inverse perovskite InLa3O(100) slab by DFT-r2SCAN → surface formation energy 0.90 J/m²
rhombohedral CaTiMoP3O12(11-20) slab [R3c, No. 161] by r2SCAN+U (remark: perhaps lowered by a distortion) → surface formation energy 1.18 J/m²